Calculated properties

interstitial H in amorphous InGaZnO4 of low density (4.75 g/cm³), mean over samples, Fermi level at the conduction band minimum, against ½H2; HSE06 hybrid DFT (remark: a learned potential made the glass; not checked against measurements); lowest defect formation energy over all sites, charge state +1: -0.99 eV; E_form at the most stable site (q = -1, hydride only for q = -1): 0.12 eV